Relaxed structures from a DFT study of O on C's site near the interface of SiO2 on the polar faces of 4H-SiC

They can include metastable forms and reference structures, such as a clean host or a free molecule. Learned potentials proposed many of the starting structures, and made any amorphous part.

A periodic cell (C90H8O64Si120), relaxed in r2SCAN:
282
Lattice="11.0972 0 0 -0.4268 11.089 0 -0.8096 0.6209 25.9901" pbc="T T T"
C 4.067 4.624 0.497
C 4.932 1.63 0.62
C 3.168 7.586 0.57
C 7.965 1.044 0.736
C 0.974 5.301 0.724
C 6.16 6.865 0.679
C 8.29 9.026 0.693
C 5.348 9.827 0.722
C 2.297 10.584 0.705
C 10.852 0.112 0.752
C 1.888 2.388 0.757
C 10.017 3.052 0.783
C 7.036 3.889 0.778
C 9.189 6.068 0.818
C 0.205 8.292 0.783
Si 2.76 5.849 1.137
Si 3.636 2.887 1.217
Si 7.047 10.321 1.25
Si 6.587 2.168 1.33
Si 5.74 5.139 1.277
Si 7.846 7.322 1.336
Si 4.839 8.124 1.305
Si 1.963 8.832 1.326
Si 4.026 10.992 1.323
Si 1.462 0.662 1.353
Si 0.609 3.581 1.374
Si 8.739 4.319 1.384
Si -0.213 6.599 1.422
Si 10.002 9.491 1.359
Si 9.638 1.363 1.485
C 2.753 5.848 3.124
C 6.598 2.147 3.232
C 3.618 2.898 3.161
C 5.728 5.104 3.194
C 7.882 7.319 3.234
C 4.935 8.018 3.205
C 1.826 8.781 3.236
Si 3.599 9.299 3.172
C 7.029 10.307 3.191
C 4.051 11.095 3.222
C 1.473 0.66 3.255
C 9.605 1.385 3.328
C 0.62 3.606 3.262
C 8.735 4.354 3.265
C -0.221 6.564 3.288
C 9.996 9.523 3.256
Si 6.162 0.427 3.842
Si 3.192 1.174 3.837
Si 5.309 3.38 3.825
Si 2.344 4.127 3.805
Si 7.434 5.596 3.841
Si 4.456 6.341 3.807
Si 1.491 7.074 3.841
Si 6.59 8.561 3.823
Si 0.216 1.89 3.908
Si 8.298 2.629 3.874
Si 10.445 4.842 3.878
Si 9.587 7.803 3.871
Si 0.616 10.017 3.869
Si 8.723 10.746 3.882
C 5.307 3.384 5.742
C 2.345 4.115 5.735
C 7.437 5.598 5.746
C 4.434 6.374 5.734
C 6.554 8.581 5.743
C 6.15 0.386 5.757
C 3.187 1.132 5.764
C 0.203 1.893 5.795
C 8.291 2.623 5.768
C 10.447 4.852 5.77
C 1.52 7.088 5.756
C 9.578 7.811 5.769
C 0.657 10.027 5.783
C 8.73 10.751 5.779
O 3.604 9.3 6.067
Si 1.477 0.671 6.415
Si 9.579 1.394 6.385
Si 6.577 2.138 6.377
Si 3.616 2.885 6.387
Si 0.638 3.626 6.381
Si 8.725 4.36 6.37
Si 5.728 5.116 6.362
Si 2.76 5.831 6.394
Si -0.221 6.583 6.374
Si 7.856 7.325 6.364
Si 4.907 8.04 6.416
Si 1.87 8.784 6.437
Si 10.014 9.527 6.401
Si 7.023 10.278 6.405
Si 4.045 11.06 6.437
C 7.859 7.335 8.245
C 1.476 0.672 8.306
C 9.575 1.392 8.264
C 6.578 2.126 8.265
C 3.611 2.883 8.292
C 0.642 3.628 8.265
C 8.728 4.358 8.253
C 5.723 5.113 8.25
C 2.757 5.838 8.294
C -0.214 6.583 8.254
C 4.883 8.065 8.284
C 1.907 8.797 8.299
C 10.012 9.536 8.29
C 7.016 10.282 8.299
C 4.033 11.018 8.305
Si 6.992 3.859 8.845
Si 9.159 6.113 8.836
Si 7.875 0.922 8.927
Si 1.906 2.405 8.938
Si 10.037 3.108 8.859
Si 4.032 4.606 8.93
Si 1.048 5.344 8.923
Si 6.169 6.825 8.906
Si 3.184 7.556 8.941
Si 0.187 8.299 8.921
Si 8.297 9.047 8.916
Si 5.317 9.787 8.945
Si 2.323 10.53 8.939
Si -0.669 11.269 8.921
Si 4.883 1.661 8.957
C 10.048 3.097 10.723
C 6.982 3.85 10.698
C 9.159 6.121 10.686
C 7.876 0.925 10.838
C 1.905 2.412 10.844
C 4.035 4.609 10.838
C 1.048 5.344 10.834
C 6.163 6.831 10.8
C 3.19 7.568 10.839
C 0.191 8.297 10.807
C 8.294 9.046 10.811
C 5.308 9.785 10.842
C 2.324 10.525 10.82
C -0.671 11.276 10.813
C 4.878 1.651 10.882
Si 8.729 4.356 11.119
Si 1.468 0.679 11.428
Si 5.768 5.092 11.408
Si -0.262 6.561 11.417
Si 7.88 7.3 11.408
Si 1.893 8.8 11.441
Si 10.01 9.546 11.417
Si 9.584 1.429 11.47
Si 6.604 2.166 11.469
Si 3.597 2.903 11.519
Si 0.599 3.623 11.473
Si 2.76 5.842 11.475
Si 4.899 8.061 11.485
Si 7.021 10.282 11.459
Si 4.019 11 11.499
C 8.735 4.34 12.844
C 1.473 0.679 13.283
C 5.812 5.082 13.287
C -0.29 6.536 13.318
C 7.897 7.273 13.303
C 1.874 8.798 13.312
C 10.013 9.561 13.285
C 7.018 10.281 13.345
C 9.581 1.455 13.449
C 6.616 2.178 13.401
C 0.561 3.628 13.426
C 2.779 5.86 13.379
C 4.916 8.056 13.424
C 4.016 10.981 13.416
C 3.579 2.922 13.48
Si 7.633 5.439 13.82
Si 8.352 2.881 13.904
Si 10.191 4.794 13.873
Si 4.551 6.3 13.945
Si 1.416 7.074 13.919
Si 9.592 7.818 13.872
Si 0.614 10.048 13.908
Si 6.166 0.428 13.984
Si 3.16 1.148 13.982
Si 0.223 1.876 14.013
Si 5.344 3.414 13.984
Si 6.659 8.529 13.985
Si 8.726 10.78 13.952
Si 2.242 4.197 14.064
Si 3.552 9.217 14.053
C 8.715 4.41 15.17
H 1.254 7.149 15.365
O 9.533 7.952 15.502
O 6.049 0.427 15.597
O 2.957 1.027 15.612
O 5.507 3.627 15.614
O 4.789 6.165 15.573
O 6.984 8.569 15.616
O 0.666 10.217 15.554
O 8.73 10.525 15.583
O 0.432 1.667 15.672
O 1.986 4.482 15.678
O 3.319 8.943 15.667
Si 1.53 0.549 16.246
Si 8.481 9.014 16.156
H 8.694 4.451 16.256
Si 5.181 4.915 16.544
H 10.401 1.765 17.102
Si 2.39 5.132 17.119
O 2.436 6.749 17.11
Si 3.074 8.246 17.131
Si 6.218 0.748 17.16
O 7.445 1.786 17.309
O 3.872 4.568 17.425
O 6.271 5.284 17.671
O 8.747 8.966 17.721
O 4.88 1.459 17.751
O 4.54 8.177 17.79
O 1.224 11.509 17.843
O 6.076 10.406 17.879
O 10.008 1.528 17.953
O 2.087 9.109 18.078
O 1.49 4.578 18.341
Si 8.6 2.158 18.383
O 8.721 3.781 18.507
Si 5.57 9.066 18.649
O 8.943 6.485 18.699
Si 8.381 7.987 18.953
Si 1.469 10.326 18.957
O 6.769 8.062 19.054
Si 4.551 2.214 19.154
O 2.988 2.601 19.281
Si 5.883 5.037 19.271
O 5.487 3.481 19.419
Si 8.705 5.077 19.484
O 0.047 10.014 19.642
Si 1.877 3.699 19.666
H 4.833 5.931 19.745
O 8.147 1.46 19.769
O 4.831 9.549 19.985
O 7.233 5.226 20.144
O 0.524 2.988 20.202
O 2.49 10.669 20.186
O 4.961 1.157 20.294
O 9.033 8.588 20.286
O 9.809 4.869 20.635
Si 4.046 10.763 20.685
Si 10.079 9.697 20.818
O 2.433 4.649 20.884
Si 8.658 1.174 21.273
Si -0.518 3.602 21.299
O 9.243 10.995 21.298
O 9.51 2.482 21.723
O 1.034 6.693 21.732
O -0.238 9.029 22.066
O 7.338 0.942 22.193
Si 1.646 5.253 22.177
O 4.515 10.667 22.229
O 0.407 4.218 22.498
Si 0.186 7.636 22.743
Si 5.623 11.528 23.065
O 9.957 6.797 23.196
O 2.524 5.526 23.506
O 5.229 1.578 23.827
O 1.146 7.914 24.013
O 8.831 4.465 24.097
O 4.1 3.706 24.188
O 3.951 8.198 24.238
O 2.627 1.586 24.326
O 9.762 2.038 24.311
O 5.077 5.994 24.292
O 6.686 8.248 24.262
O 2.373 10.112 24.306
O 8.717 10.375 24.322
O 6.184 10.656 24.284
O -0.008 11.251 24.281
Si 9.586 5.883 24.471
Si 3.681 5.179 24.596
Si 4.072 2.214 24.735
Si 2.447 8.553 24.734
Si 5.326 7.516 24.808
Si 7.327 9.666 24.826
Si 1.49 11.328 24.864
Si 9.638 11.628 24.872
Si 8.798 3.127 25.044
O 7.447 2.146 25.326
O -0.097 5.668 25.282
O 8.543 6.763 25.356
H 4.543 10.465 25.621
H 0.997 3.019 25.651
H 6.258 4.503 25.672
H -0.653 8.857 25.678

A periodic cell (C90H8O64Si120, charge +1, net moment 1 μB), relaxed in r2SCAN:
282
Lattice="11.0972 0 0 -0.4268 11.089 0 -0.8096 0.6209 25.9901" pbc="T T T"
C 4.064 4.633 0.485
C 4.935 1.646 0.604
C 3.172 7.617 0.589
C 10.852 0.109 0.747
C 7.962 1.039 0.724
C 1.887 2.381 0.745
C 0.972 5.299 0.714
C 6.172 6.851 0.658
C 8.275 9.024 0.685
C 5.31 9.816 0.745
C 2.315 10.56 0.719
C 10.014 3.049 0.775
C 7.035 3.887 0.767
C 9.184 6.061 0.806
C 0.167 8.28 0.756
Si 2.756 5.85 1.141
Si 3.629 2.897 1.207
Si 7.035 10.319 1.245
Si 6.594 2.172 1.325
Si 5.74 5.129 1.269
Si 7.854 7.318 1.331
Si 4.888 8.075 1.266
Si 1.883 8.811 1.272
Si 4.037 11.051 1.296
Si 1.461 0.657 1.353
Si 0.606 3.576 1.367
Si 8.739 4.313 1.378
Si -0.225 6.583 1.417
Si 9.982 9.496 1.352
Si 9.636 1.362 1.479
C 2.752 5.844 3.115
C 4.905 8.044 3.149
C 1.473 0.662 3.247
C 6.593 2.147 3.225
C 3.62 2.895 3.151
C 5.727 5.111 3.183
C 7.873 7.319 3.225
C 1.869 8.791 3.164
C 10.002 9.518 3.246
C 7.03 10.308 3.181
C 4.043 11.067 3.176
C 9.603 1.384 3.32
C 0.62 3.605 3.253
C 8.735 4.354 3.257
C -0.22 6.571 3.28
Si 3.608 9.304 3.549
Si 6.166 0.425 3.837
Si 3.189 1.172 3.831
Si 5.309 3.385 3.826
Si 2.342 4.123 3.806
Si 7.437 5.593 3.841
Si 4.449 6.344 3.798
Si 1.498 7.074 3.827
Si 6.586 8.568 3.812
Si 0.212 1.891 3.907
Si 8.298 2.628 3.876
Si 10.446 4.841 3.879
Si 9.581 7.803 3.873
Si 0.624 10.019 3.854
Si 8.727 10.748 3.883
C 6.144 0.387 5.748
C 5.307 3.387 5.736
C 2.346 4.117 5.728
C 7.437 5.598 5.739
C 4.437 6.381 5.722
C 1.521 7.098 5.742
C 6.548 8.578 5.731
C 3.193 1.131 5.754
C 0.204 1.891 5.788
C 8.291 2.623 5.763
C 10.448 4.852 5.764
C 9.576 7.81 5.763
C 0.662 10.02 5.768
C 8.73 10.749 5.772
O 3.604 9.303 6.157
Si 1.479 0.669 6.411
Si 9.579 1.393 6.387
Si 6.578 2.14 6.38
Si 3.617 2.888 6.389
Si 0.639 3.626 6.382
Si 8.726 4.36 6.372
Si 5.73 5.118 6.363
Si 2.761 5.835 6.39
Si -0.222 6.583 6.374
Si 7.855 7.324 6.365
Si 4.913 8.036 6.441
Si 10.014 9.525 6.402
Si 7.021 10.278 6.403
Si 1.862 8.782 6.463
Si 4.048 11.071 6.463
C 8.729 4.358 8.248
C 5.723 5.114 8.246
C -0.213 6.584 8.249
C 7.859 7.335 8.241
C 1.478 0.67 8.298
C 9.576 1.392 8.259
C 6.578 2.126 8.262
C 3.612 2.884 8.288
C 0.643 3.628 8.26
C 2.757 5.842 8.285
C 4.888 8.061 8.296
C 1.9 8.795 8.312
C 10.013 9.536 8.285
C 7.014 10.281 8.292
C 4.035 11.027 8.319
Si 6.993 3.859 8.846
Si 9.161 6.113 8.836
Si 7.876 0.922 8.929
Si 1.907 2.405 8.938
Si 10.038 3.108 8.861
Si 4.032 4.608 8.931
Si 1.049 5.345 8.924
Si 6.172 6.823 8.916
Si 3.185 7.556 8.95
Si 0.183 8.298 8.93
Si 8.297 9.047 8.917
Si 2.323 10.531 8.949
Si -0.668 11.269 8.922
Si 4.885 1.666 8.968
Si 5.318 9.788 8.954
C 10.049 3.097 10.72
C 6.983 3.85 10.696
C 9.16 6.121 10.684
C 7.876 0.925 10.836
C 1.906 2.411 10.841
C 4.036 4.611 10.835
C 1.049 5.345 10.831
C 6.166 6.83 10.804
C 3.191 7.568 10.842
C 0.189 8.296 10.811
C 8.294 9.047 10.809
C 5.309 9.785 10.845
C 2.325 10.526 10.823
C -0.67 11.276 10.81
C 4.879 1.654 10.885
Si 8.73 4.356 11.121
Si 1.468 0.679 11.432
Si 5.77 5.091 11.412
Si -0.261 6.561 11.421
Si 7.883 7.301 11.412
Si 1.892 8.8 11.447
Si 10.01 9.546 11.421
Si 9.585 1.429 11.473
Si 6.606 2.167 11.473
Si 3.598 2.904 11.523
Si 0.601 3.623 11.475
Si 2.761 5.842 11.479
Si 4.902 8.06 11.492
Si 7.022 10.283 11.464
Si 4.02 11.001 11.505
C 8.736 4.341 12.844
C 1.474 0.68 13.284
C 5.813 5.081 13.288
C -0.288 6.535 13.319
C 7.899 7.273 13.305
C 1.875 8.798 13.315
C 10.014 9.562 13.286
C 7.02 10.282 13.347
C 9.582 1.455 13.447
C 6.618 2.178 13.402
C 0.562 3.628 13.424
C 2.78 5.86 13.379
C 4.917 8.056 13.426
C 4.017 10.982 13.418
C 3.58 2.923 13.479
Si 7.634 5.439 13.823
Si 8.354 2.881 13.906
Si 10.192 4.794 13.875
Si 4.552 6.299 13.948
Si 1.417 7.074 13.922
Si 9.594 7.818 13.875
Si 0.615 10.049 13.912
Si 6.167 0.429 13.987
Si 3.161 1.149 13.985
Si 0.224 1.877 14.015
Si 5.346 3.414 13.987
Si 6.661 8.529 13.989
Si 8.727 10.781 13.955
Si 2.243 4.197 14.066
Si 3.553 9.217 14.058
C 8.717 4.409 15.17
H 1.254 7.148 15.368
O 9.536 7.954 15.504
O 6.048 0.43 15.599
O 2.958 1.03 15.613
O 5.509 3.626 15.615
O 4.791 6.163 15.574
O 6.987 8.569 15.619
O 0.668 10.219 15.555
O 8.732 10.527 15.585
O 0.432 1.667 15.672
O 1.986 4.482 15.678
O 3.322 8.941 15.669
Si 1.531 0.551 16.248
Si 8.484 9.016 16.16
H 8.697 4.45 16.256
Si 5.182 4.913 16.548
H 10.406 1.769 17.115
Si 2.392 5.131 17.12
O 2.437 6.748 17.111
Si 3.077 8.243 17.133
Si 6.22 0.747 17.163
O 7.447 1.786 17.311
O 3.873 4.565 17.427
O 6.272 5.282 17.674
O 8.752 8.97 17.725
O 4.884 1.455 17.762
O 4.543 8.174 17.794
O 1.226 11.511 17.845
O 6.081 10.404 17.878
O 10.011 1.53 17.964
O 2.09 9.109 18.079
O 1.49 4.574 18.341
Si 8.6 2.159 18.385
O 8.72 3.781 18.511
Si 5.576 9.064 18.648
O 8.949 6.486 18.701
Si 8.387 7.988 18.955
Si 1.474 10.327 18.955
O 6.775 8.062 19.059
Si 4.556 2.215 19.162
O 2.992 2.598 19.29
Si 5.885 5.039 19.273
O 5.489 3.483 19.428
Si 8.704 5.08 19.484
O 0.054 10.015 19.646
Si 1.879 3.696 19.664
H 4.833 5.934 19.747
O 8.144 1.462 19.774
O 4.84 9.549 19.987
O 7.234 5.231 20.148
O 0.527 2.986 20.21
O 2.494 10.668 20.188
O 4.965 1.159 20.308
O 9.041 8.587 20.292
O 9.809 4.872 20.638
Si 4.05 10.761 20.68
Si 10.083 9.701 20.816
O 2.43 4.653 20.883
Si 8.662 1.175 21.271
Si -0.52 3.604 21.296
O 9.249 10.998 21.304
O 9.511 2.484 21.73
O 1.038 6.706 21.735
O -0.235 9.044 22.077
O 7.35 0.93 22.208
Si 1.64 5.259 22.167
O 4.516 10.658 22.232
O 0.402 4.229 22.501
Si 0.185 7.646 22.739
Si 5.623 11.523 23.056
O 9.957 6.807 23.196
O 2.518 5.541 23.502
O 5.229 1.581 23.816
O 1.138 7.917 24.03
O 8.826 4.465 24.093
O 4.088 3.708 24.177
O 3.946 8.18 24.244
O 6.689 8.249 24.246
O 2.621 1.585 24.334
O 9.77 2.039 24.311
O 5.086 5.982 24.281
O 2.391 10.114 24.307
O 8.71 10.378 24.319
O 6.16 10.659 24.304
O -0.004 11.239 24.304
Si 9.586 5.882 24.458
Si 3.676 5.184 24.576
Si 4.072 2.217 24.71
Si 2.446 8.556 24.726
Si 5.336 7.506 24.78
Si 7.317 9.672 24.814
Si 1.498 11.32 24.862
Si 9.633 11.629 24.865
Si 8.797 3.126 25.032
O 7.447 2.14 25.319
O -0.099 5.664 25.277
O 8.543 6.763 25.349
H 0.993 3.013 25.639
H 4.487 10.454 25.642
H 6.258 4.498 25.662
H -0.698 8.841 25.653

A periodic cell (C90H8O64Si120, charge +2), relaxed in r2SCAN:
282
Lattice="11.0972 0 0 -0.4268 11.089 0 -0.8096 0.6209 25.9901" pbc="T T T"
C 4.058 4.632 0.498
C 4.929 1.632 0.646
C 3.169 7.622 0.618
C 7.96 1.04 0.724
C 1.883 2.38 0.749
C 0.969 5.299 0.713
C 6.155 6.862 0.697
C 8.276 9.025 0.693
C 10.849 0.11 0.752
C 10.01 3.049 0.776
C 7.03 3.888 0.77
C 9.183 6.066 0.804
C 0.184 8.288 0.804
C 5.303 9.814 0.778
C 2.316 10.558 0.75
Si 2.75 5.846 1.147
Si 3.622 2.897 1.216
Si 7.039 10.322 1.246
Si 6.595 2.173 1.332
Si 5.733 5.126 1.276
Si 7.854 7.321 1.335
Si 4.876 8.081 1.299
Si 1.898 8.817 1.313
Si 4.031 11.042 1.332
Si 1.453 0.661 1.358
Si 0.6 3.577 1.365
Si 8.737 4.315 1.372
Si -0.227 6.58 1.421
Si 9.981 9.501 1.359
Si 9.633 1.364 1.478
C 2.748 5.838 3.119
C 6.591 2.148 3.229
C 3.618 2.892 3.156
C 5.725 5.11 3.188
C 7.873 7.319 3.227
C 4.876 8.071 3.227
C 1.908 8.803 3.245
C 7.036 10.31 3.183
C 1.467 0.667 3.251
C 9.601 1.387 3.32
C 0.617 3.607 3.252
C 8.733 4.356 3.253
C -0.221 6.571 3.282
C 10.002 9.519 3.251
C 4.033 11.028 3.254
Si 3.607 9.302 3.724
Si 6.183 0.429 3.843
Si 3.174 1.183 3.839
Si 5.307 3.385 3.83
Si 2.335 4.118 3.809
Si 7.438 5.591 3.843
Si 4.442 6.326 3.806
Si 1.494 7.056 3.834
Si 6.603 8.575 3.818
Si 0.205 1.897 3.909
Si 8.299 2.632 3.877
Si 10.443 4.84 3.879
Si 9.581 7.803 3.875
Si 0.611 10.034 3.862
Si 8.73 10.753 3.885
C 6.162 0.399 5.744
C 3.183 1.151 5.75
C 5.308 3.383 5.736
C 2.342 4.12 5.727
C 7.439 5.596 5.738
C 4.439 6.359 5.718
C 1.509 7.079 5.738
C 6.569 8.578 5.726
C 0.202 1.894 5.787
C 8.295 2.627 5.761
C 10.445 4.848 5.761
C 9.58 7.81 5.762
O 3.609 9.294 5.758
C 0.643 10.029 5.764
C 8.727 10.753 5.771
Si 1.472 0.676 6.416
Si 9.579 1.397 6.39
Si 6.59 2.152 6.383
Si 3.614 2.902 6.394
Si 0.636 3.626 6.386
Si 8.727 4.359 6.375
Si 5.737 5.106 6.366
Si 2.758 5.829 6.395
Si -0.232 6.572 6.377
Si 7.868 7.318 6.368
Si 4.956 7.994 6.405
Si 1.802 8.763 6.428
Si 10 9.528 6.405
Si 7.027 10.28 6.409
Si 4.066 11.137 6.431
C 8.73 4.359 8.245
C 5.723 5.114 8.241
C -0.213 6.583 8.244
C 7.86 7.336 8.235
C 4.872 8.078 8.249
C 1.477 0.673 8.292
C 9.576 1.393 8.257
C 6.58 2.127 8.257
C 3.611 2.885 8.283
C 0.642 3.629 8.258
C 2.757 5.84 8.28
C 1.923 8.802 8.264
C 10.013 9.538 8.279
C 7.016 10.283 8.286
C 4.03 11.007 8.272
Si 6.995 3.861 8.849
Si 9.16 6.112 8.838
Si 7.878 0.924 8.931
Si 1.905 2.407 8.94
Si 10.037 3.109 8.863
Si 4.033 4.608 8.933
Si 1.048 5.343 8.926
Si 6.171 6.825 8.9
Si 3.184 7.554 8.932
Si 0.184 8.298 8.914
Si 8.298 9.047 8.918
Si 5.321 9.789 8.937
Si 2.321 10.534 8.93
Si -0.669 11.272 8.923
Si 4.886 1.667 8.954
C 10.049 3.098 10.717
C 6.982 3.851 10.692
C 9.16 6.123 10.68
C 7.877 0.926 10.83
C 1.905 2.412 10.834
C 4.036 4.611 10.828
C 1.049 5.345 10.825
C 6.161 6.836 10.784
C 3.192 7.57 10.821
C 0.197 8.299 10.791
C 8.296 9.048 10.802
C 5.308 9.786 10.824
C 2.327 10.526 10.802
C -0.669 11.278 10.804
C 4.878 1.649 10.867
Si 8.731 4.357 11.121
Si 1.469 0.679 11.426
Si 5.769 5.094 11.406
Si -0.259 6.562 11.416
Si 7.881 7.303 11.406
Si 1.896 8.802 11.436
Si 10.013 9.548 11.414
Si 9.586 1.43 11.474
Si 6.606 2.167 11.469
Si 3.597 2.903 11.518
Si 0.6 3.624 11.476
Si 2.761 5.844 11.473
Si 4.9 8.063 11.482
Si 7.022 10.284 11.458
Si 4.021 10.999 11.496
C 8.736 4.341 12.841
C 1.476 0.679 13.274
C 5.813 5.084 13.278
C -0.288 6.538 13.309
C 7.897 7.274 13.294
C 1.877 8.799 13.301
C 10.016 9.561 13.275
C 7.018 10.282 13.337
C 9.583 1.455 13.442
C 6.617 2.179 13.392
C 0.562 3.628 13.419
C 2.781 5.862 13.37
C 4.917 8.057 13.412
C 4.018 10.982 13.406
C 3.581 2.923 13.469
Si 7.634 5.441 13.819
Si 8.353 2.882 13.903
Si 10.192 4.796 13.872
Si 4.553 6.301 13.942
Si 1.418 7.076 13.915
Si 9.593 7.819 13.868
Si 0.617 10.049 13.904
Si 8.727 10.78 13.949
Si 6.166 0.43 13.983
Si 3.162 1.149 13.978
Si 0.226 1.876 14.012
Si 5.346 3.416 13.98
Si 6.661 8.53 13.983
Si 2.243 4.198 14.062
Si 3.554 9.217 14.051
C 8.715 4.412 15.167
H 1.255 7.154 15.36
O 9.533 7.952 15.494
O 0.67 10.219 15.545
O 6.046 0.436 15.592
O 2.959 1.028 15.604
O 5.511 3.629 15.605
O 4.794 6.165 15.565
O 6.986 8.568 15.609
O 8.732 10.523 15.576
O 0.434 1.666 15.665
O 1.984 4.485 15.67
O 3.323 8.938 15.659
Si 1.533 0.55 16.243
Si 8.483 9.014 16.156
H 8.695 4.452 16.252
Si 5.183 4.916 16.543
H 10.409 1.775 17.133
Si 2.391 5.132 17.116
O 2.436 6.748 17.099
Si 3.077 8.243 17.129
Si 6.22 0.744 17.161
O 7.447 1.782 17.312
O 3.872 4.564 17.416
O 6.273 5.284 17.667
O 8.755 8.966 17.719
O 4.883 1.446 17.763
O 4.542 8.174 17.791
O 1.225 11.511 17.839
O 6.085 10.397 17.864
O 10.007 1.521 17.974
O 2.088 9.11 18.07
O 1.492 4.575 18.338
Si 8.596 2.156 18.389
O 8.72 3.778 18.512
Si 5.58 9.062 18.642
O 8.953 6.484 18.699
Si 8.39 7.986 18.952
Si 1.475 10.327 18.951
O 6.778 8.06 19.053
Si 4.556 2.213 19.16
O 2.992 2.597 19.287
Si 5.885 5.04 19.268
O 5.49 3.483 19.419
Si 8.703 5.079 19.482
O 0.057 10.019 19.648
Si 1.879 3.694 19.66
H 4.831 5.933 19.74
O 8.136 1.461 19.781
O 4.851 9.555 19.983
O 7.233 5.232 20.144
O 0.527 2.987 20.209
O 2.499 10.665 20.181
O 4.965 1.164 20.314
O 9.045 8.586 20.289
O 9.805 4.871 20.64
Si 4.053 10.761 20.674
Si 10.085 9.701 20.814
O 2.43 4.649 20.883
Si 8.661 1.173 21.274
Si -0.523 3.602 21.293
O 9.246 10.994 21.312
O 9.51 2.482 21.736
O 1.057 6.71 21.753
O -0.23 9.046 22.08
O 7.351 0.928 22.225
Si 1.641 5.251 22.167
O 4.514 10.655 22.231
O 0.398 4.23 22.502
Si 0.191 7.651 22.741
Si 5.62 11.513 23.058
O 9.964 6.808 23.197
O 2.524 5.514 23.51
O 5.22 1.554 23.844
O 8.819 4.471 24.102
O 1.131 7.923 24.05
O 4.12 3.7 24.232
O 9.77 2.038 24.316
O 5.084 5.986 24.317
O 3.938 8.181 24.267
O 6.686 8.236 24.281
O 2.4 10.121 24.337
O 8.711 10.372 24.331
O 6.154 10.646 24.313
O -0.002 11.23 24.33
O 2.612 1.594 24.37
Si 9.593 5.883 24.454
Si 3.676 5.176 24.589
Si 4.074 2.2 24.736
Si 2.438 8.56 24.742
Si 5.323 7.511 24.804
Si 7.317 9.667 24.819
Si 1.498 11.321 24.884
Si 9.63 11.627 24.868
Si 8.794 3.126 25.029
O 7.444 2.14 25.322
O -0.094 5.653 25.28
O 8.568 6.782 25.354
H 0.992 3.013 25.643
H 6.248 4.495 25.664
H -0.633 8.862 25.697
H 4.464 10.448 25.673
